Simulation summary

yttrium scandium indium nitride (Y3Sc2InN6) (#8), O_N (next to 2 In, 3 Sc and 1 Y), site fraction 1/12
functional: HSE06
substitution energy: -2.62 eV

Zr4Ag intermetallic (#139), Cd_Ag, site fraction 1/5
functional: r²SCAN
substitution energy: -0.05 eV

BaMgAg2In2 (C2/m), Rb substituting for Ba, 1 in 4
functional: r²SCAN
substitution energy: 1.23 eV

tantalum silicide (Ta2Si) (#62), Ru_Ta (10-fold site), site fraction 1/16
functional: r2SCAN+rVV10
substitution energy: 0.60 eV

calcium ruthenium platinum silicide (CaRuPtSi2) (#119), Ge_Si, site fraction 1/10
functional: rev-vdW-DF2
remark: doubtful: it includes the strain energy of another functional's geometry
substitution energy: 0.49 eV

magnesium cadmium zinc sulfide (MgCdZn6S8) (#111), Hg_Zn (site 1 of 3), site fraction 1/12
functional: r²SCAN
substitution energy: 1.55 eV

HfSeTe (#156), Br_Se (site 1 of 4), site fraction 1/16
functional: PET-OMAD-S (machine-learned potential)
remark: doubtful: it includes the strain energy of another functional's geometry
substitution energy: -0.06 eV

Ti2V2GeSi (#99), Mo_V, site fraction 1/8
functional: r2SCAN+SOC
remark: doubtful: it includes the strain energy of another functional's geometry
substitution energy: 0.26 eV

silver aluminum sulfide (AgAlS2) (#156), Sn_S (4-fold site), site fraction 1/18
functional: AM05
remark: doubtful: it includes the strain energy of another functional's geometry
substitution energy: 3.57 eV

Y5Zr3N8 (R-3m), Bi substituting for Zr, 1 in 6
functional: PBEsol
substitution energy: 6.12 eV

Ba2Zn2O2SeTe (P3m1), N substituting for Se, 1 in 4
functional: PBEsol
substitution energy: 3.81 eV

MgCd5S4Te2 (#8), Cu_Cd (site 3 of 5), site fraction 1/15
functional: r2SCAN+D3(BJ)
remark: doubtful
substitution energy: 1.38 eV